crystal  symmetry  system  method  result  measured
Ga3PAsSb  P3m1  -  DFT-PBEsol  density 5.105 g/cm³; mean distance to the nearest neighbour 2.434 Å; lattice constant a 4.058 Å; lattice constant c 9.966 Å; mean distance from the Ga site to its 4 nearest neighbours 2.489 Å  -
erbium monosulfide  F-43m  -1.5% (001) biaxial strain  DFT-PBE  density 5.537 g/cm³; mean distance to the nearest neighbour 2.688 Å; shortest distance from Er to its first shell of neighbours 2.688 Å; longest distance from Er to its first shell of neighbours 2.688 Å; strain normal to the (001) plane 2.289 %  unstrained ErS (Fm-3m): density = 8.38 g/cm³
MoSSe  P-6m2  P-6m2 ordering, 30% unlike pairs  PBE+D3(BJ)  density 6.211 g/cm³; mean distance to the nearest neighbour 2.464 Å  -
PtGeO2  P4mm  -  rev-vdW-DF2  density 8.922 g/cm³; mean distance to the nearest neighbour 2.076 Å; lattice constant a 3.925 Å; lattice constant c 3.620 Å; mean distance from the Pt site to its 4 nearest neighbours 2.020 Å  -
Fe2AsSb  Amm2  -  DFT-PBEsol  density 8.540 g/cm³; mean distance to the nearest neighbour 2.417 Å; lattice constant a 4.975 Å; lattice constant b 11.34 Å; lattice constant c 6.375 Å; mean distance from the Fe site to its first shell of neighbours 2.525 Å  -
SbB5N6  P-6m2  -  PBE+D3(BJ)  density 3.257 g/cm³; mean distance to the nearest neighbour 1.652 Å; lattice constant a 2.861 Å; lattice constant c 18.69 Å; mean distance from the Sb site to its 3 nearest neighbours 1.652 Å  -
diantimony trisulfide  C2/m  -  r²SCAN+D3(BJ)  density 4.420 g/cm³; mean distance to the nearest neighbour 2.480 Å; lattice constant a 14.37 Å; lattice constant b 3.790 Å; lattice constant c 9.462 Å; β of the conventional cell 97.76 °  Sb2S3 (stibnite, Pnma): density = 4.63 g/cm³ (calculated from X-ray cell)
intermetallic CoIrAl2  P4/mmm  -  DFT-PBE  density 9.963 g/cm³; mean distance to the nearest neighbour 2.522 Å; lattice constant a 2.950 Å; lattice constant c 5.843 Å; mean distance from the Ir site to its 14 nearest neighbours 2.745 Å  -
PtPd4CoSi3 (platinum palladium cobalt silicide)  Pm  -  DFT-PBEsol  density 10.35 g/cm³; mean distance to the nearest neighbour 2.417 Å; lattice constant a 6.390 Å; lattice constant b 3.394 Å; lattice constant c 6.456 Å; β of the conventional cell 119.0 °  -
Al4PAs2Sb  Cm  -  DFT-PBEsol  density 3.590 g/cm³; mean distance to the nearest neighbour 2.443 Å; lattice constant a 13.48 Å; lattice constant b 4.066 Å; lattice constant c 7.037 Å; β of the conventional cell 100.1 °  -
In4B2P5As  Pm  -  DFT-PBE  density 4.664 g/cm³; mean distance to the nearest neighbour 2.260 Å; lattice constant a 5.666 Å; lattice constant b 3.826 Å; lattice constant c 11.67 Å; β of the conventional cell 90.19 °  -
cubic boron monophosphide  -  -1% strain applied along the [110] axis  DFT-PBE  density 2.976 g/cm³; mean distance to the nearest neighbour 1.959 Å; shortest distance from B to its first shell of neighbours 1.959 Å; longest distance from B to its first shell of neighbours 1.968 Å; mean transverse strain 0.113 %  unstrained BP (cubic, F-43m): density = 2.97 g/cm³ (theoretical density)
Pb5S2Se2Te  I-4m2  -  DFT-r2SCAN  density 6.573 g/cm³; mean distance to the nearest neighbour 2.918 Å; lattice constant a 5.370 Å; lattice constant c 24.28 Å; mean distance from the Pb site to its 4 nearest neighbours 2.955 Å  -
rock-salt argentous fluoride  -  -  DFT-PBEsol  density 7.216 g/cm³; mean distance to the nearest neighbour 2.444 Å; lattice constant a 4.888 Å; mean distance from the Ag site to its 6 nearest neighbours 2.444 Å  density = 7.076 g/cm³ (293 K), a = 4.92 Å (rocksalt, 298 K)
rock-salt caesium bromide  -  -  DFT-PBEsol  density 3.808 g/cm³; mean distance to the nearest neighbour 3.593 Å; lattice constant a 7.187 Å; mean distance from the Br site to its 6 nearest neighbours 3.593 Å  a = 7.23 Å (β, rock-salt); CsBr (Pm-3m): density = 4.43 g/cm³ (298 K)
AlBNP  P-6m2  -  rev-vdW-DF2  density 2.638 g/cm³; mean distance to the nearest neighbour 2.115 Å; lattice constant a 3.901 Å; lattice constant c 3.953 Å; mean distance from the Al site to its 3 nearest neighbours 2.069 Å  -
Ba2PNbO6  P4/mmm  -  DFT-PBE  density 5.892 g/cm³; mean distance to the nearest neighbour 2.176 Å; lattice constant a 4.076 Å; lattice constant c 8.391 Å; mean distance from the P site to its 6 nearest neighbours 2.098 Å  -
NaCl  P63/mmc  started as P-62m  DFT-PBE  density 2.064 g/cm³; mean distance to the nearest neighbour 2.871 Å; lattice constant a 3.918 Å; lattice constant c 7.076 Å; shortest distance from Na to another atom 2.871 Å  NaCl (halite, Fm-3m): density = 2.17 g/cm³ (from specific gravity)
FeLa2BiO6 (iron lanthanum bismuth oxide)  R-3  -  DFT-PBEsol  density 7.434 g/cm³; mean distance to the nearest neighbour 2.124 Å; lattice constant a 5.984 Å; lattice constant c 13.80 Å; mean distance from the Fe site to its 6 nearest neighbours 2.026 Å  -
Bi4O3Se3  C2  -  PBE+D3(BJ)  density 8.210 g/cm³; mean distance to the nearest neighbour 2.392 Å; lattice constant a 12.13 Å; lattice constant b 3.887 Å; lattice constant c 11.31 Å; β of the conventional cell 121.8 °  -
caesium-I  -  -  DFT-PBE  density 1.893 g/cm³; mean distance to the nearest neighbour 5.330 Å; lattice constant a 6.155 Å; mean distance from the Cs site to its 8 nearest neighbours 5.330 Å  density = 1.88 g/cm³ (293 K, given as specific gravity), a = 6.079 Å (bcc)
GeHfO4  P321  -  DFT-r2SCAN  density 4.088 g/cm³; mean distance to the nearest neighbour 1.817 Å; lattice constant a 5.413 Å; lattice constant c 10.09 Å; mean distance from the Hf site to its 4 nearest neighbours 1.930 Å  -
In2Ga2N3Sb  P1  -  DFT-PBE  density 5.965 g/cm³; mean distance to the nearest neighbour 2.109 Å; lattice constant a 3.360 Å; lattice constant b 5.684 Å; lattice constant c 8.080 Å; mean distance from the N site to its 4 nearest neighbours 2.140 Å  -
SiSn  Pm  -  DFT-PBEsol  density 4.558 g/cm³; mean distance to the nearest neighbour 2.502 Å; lattice constant a 7.335 Å; lattice constant b 4.210 Å; lattice constant c 7.364 Å; β of the conventional cell 109.8 °  -